Simulation summary

[transition-state theory with Eckart tunneling on r²SCAN-D4//ωB97X-D3(BJ)] gas-phase proton-transfer reaction Co(CH2CHCH2)(CO)3 + CH3OH → Co(CH3O)(CO)3 + CH3CHCH2 (remark: the same calculation in ωB97M-V missed its lab check on rates; needs a change of spin, so may be far slower): log10 of the rate constant in cm³ molecule⁻¹ s⁻¹ (100 °C, triplet path, high-pressure limit) = -31.8, log10 of the rate constant in cm³ molecule⁻¹ s⁻¹ (200 °C, triplet path, high-pressure limit) = -27.8, log10 of the rate constant in cm³ molecule⁻¹ s⁻¹ (300 °C, triplet path, high-pressure limit) = -25.0, log10 of the rate constant in cm³ molecule⁻¹ s⁻¹ (400 °C, triplet path, high-pressure limit) = -23.1